At the r2SCAN+rVV10 level, HBr/Y2O3(111) (bixbyite phase, coverage 0.5 nm⁻², clean starting surface) (1.94 nm² cell) (remark: from a provisional projection) shows an initial mean ICOHP of intact Y–O backbonds, surface Y later bonded to 1 added Br of -4.04 eV and a final-state average ICOHP of the unbroken back bonds to O of surface Y atoms having 1 added Br neighbours of -3.74 eV.